Task: estimate the GW (G0W0 from HSE06) result for CGe₂Si₅ (I-42m) (+1.5% shear, axes [110] and [001]).
Answer: calculated band gap 0.89 eV

Task: estimate the HSE12 result for Sr₂CdMoO₆ (I4/m) (constrained to the Sr₂ZnMoO₆ lattice).
Answer: calculated band gap 4.23 eV

Q: What does HSE06 give for Pd₉CdIn₂ (P-3m1)?
A: The calculated band gap is 0.00 eV.

Task: estimate the PBEsol result for PdAuZn (Cm) ((001) biaxial strain, ε = -1.5%).
Answer: calculated band gap 0.00 eV